{"formula": "monoclinic HfO2", "sg": "P21/c", "case": "Zr on Hf's site next to interstitial O, charge -2, atom: Hf with 8 O at 2.05 to 2.36 Å, 2.1 Å from the defect", "xc": "r²SCAN ΔSCF", "remark": "such values missed their lab check, which had only other elements; the frozen core may make Hf's shifts 10 to 20% too large", "ΔEB(Hf 4f) relative to the perfect crystal [eV]": -0.64, "initial-state Hf 4f binding-energy shift with respect to the pristine crystal [eV]": -0.57, "final-state contribution to the Hf 4f core-level shift relative to the perfect crystal [eV]": -0.07}